Simulation summary

According to PBEsol, a (110) slab of fluorite-type mercuric fluoride (d_slab = 3.9 Å) has an ionization potential (IP) of 7.62 eV.
At the r²SCAN level, the (001) surface of CsVSe2 [C2/c] (10.6 Å film) shows an ionization potential (IP) of 3.97 eV.
At the BLYP level, a (100) slab of cesium tetrafluoroarsenate(III) (CsAsF4) [C2] (d_slab = 19.0 Å) shows an ionization potential (IP) of 6.66 eV.
At the SG4 level, a (11-20) slab of Rb2K2CdP2 [R-3m] (d_slab = 8.7 Å) shows an ionization potential (IP) of 2.59 eV.
At the WC level, a (010) slab of CsVCl6 [C2/m] (d_slab = 10.3 Å) shows an ionization potential (IP) of 6.87 eV.
At the r²SCAN+rVV10 level, a (100) slab of Mg3MnO4 [I4/mmm] (d_slab = 4.3 Å) (remark: not the ground state) shows an ionization potential (IP) of 2.93 eV.
At the r²SCAN level, the (001) surface of RbInPo [Cmcm] (8.3 Å film) shows an ionization potential (IP) of 3.63 eV.
According to HSEsol, a (010) slab of ordered Cd0.8Zn0.2S [Imm2] (d_slab = 10.2 Å) has an ionization potential (IP) of 6.58 eV.
At the BEEF-vdW level, a (001) slab of nickel metasilicate (NiSiO3) [C2/c] (d_slab = 7.3 Å) (remark: doubtful: the cells may differ in a second way, such as a distortion that only some of them made, so their differences needn't come from the stated change) shows an ionization potential (IP) of 6.30 eV.
According to LDA, a sheet of CoTeI [C2/m] (1 layer) has an ionization potential (IP) of 5.02 eV.
At the r²SCAN level, a (11-20) slab of tristrontium dibismuthide (Sr3Bi2) [P-3m1] (d_slab = 14.1 Å) shows an ionization potential (IP) of 3.37 eV.
According to r²SCAN, a two-dimensional (2D) nanosheet of LaTlI has an ionization potential (IP) of 4.13 eV.
According to PBEsol, a (100) slab of SrIn2I4 [C2/m] (d_slab = 6.1 Å) has an ionization potential (IP) of 5.63 eV.
At the HSE06 level, a neutral O vacancy in a sheet of aluminum oxychloride (AlOCl) (24-atom supercell) shows an ionization potential (IP) of 8.62 eV.
At the MS0 level, a (10-10) slab of Pb6Se5Te [P-3m1] (d_slab = 7.5 Å) shows an ionization potential (IP) of 5.14 eV.
According to r²SCAN+D3(BJ)-ATM, a neutral F vacancy (site 3 of 3) in a sheet of MgSb2F8 (33-atom supercell) (remark: doubtful) has an ionization potential (IP) of 4.99 eV.
At the vdW-DF-C09 level, a (001) slab of LiInSi2O6 [C2/c] (d_slab = 10.1 Å) shows an ionization potential (IP) of 6.02 eV.
At the HSE06 level, a thin film exposing the (010) face of strontium metatantalate (SrTa2O6) (ca. 8 Å thick, in the ordered crystal's own setting) shows an ionization potential (IP) of 7.48 eV.
At the HISS+SOC level, a (010) slab of ordered Mg0.5Cd0.5Se [Cm] (d_slab = 6.4 Å) shows an ionization potential (IP) of 6.68 eV.
According to HSE06, a (11-20) slab of InCuGa2O4 [P-6m2] (d_slab = 4.5 Å) has an ionization potential (IP) of 4.98 eV.
According to HSEsol, a (010) slab of germanium dioxide (GeO2) [Pna21] (d_slab = 7.2 Å) has an ionization potential (IP) of 9.18 eV.
According to optPBE-vdW, a two-dimensional (2D) nanosheet of SrBiSe2F has an ionization potential (IP) of 5.44 eV.
At the LDA level, the (100) surface of K2PtAs2 [Cmcm] (6.3 Å film) shows an ionization potential (IP) of 1.37 eV.
At the LDA level, a (110) slab of BaPdS2 [Cmcm] (d_slab = 5.7 Å) shows an ionization potential (IP) of 3.64 eV.